First-principles data

HSE06 run on Sr-Ag-Ga compound SrAg₃Ga₂ (space group #191) finished: DOS within ~0.4 eV of EF = 0.391 states/eV per atom
SCAN run on KAs4O6Br (space group P6/mmm), Sn substituting for As, 1 in 12 (remark: doubtful: it includes the strain energy of another functional's geometry) finished: substitution energy = 0.66 eV
PBEsol run on Hf3TiAs4 (space group P3m1), (11-20) surface, 5.6 Å film finished: average nearest-neighbor distance ⟨dNN⟩ = 2.517 Å, geometric slab thickness excluding atomic radii = 4.193 Å, shortest nearest-neighbor distance = 2.401 Å
r2SCAN run on Ba3SrPt4In8 (space group Cm) (remark: doubtful: it includes the strain energy of another functional's geometry) finished: heat of formation = -0.77 eV/atom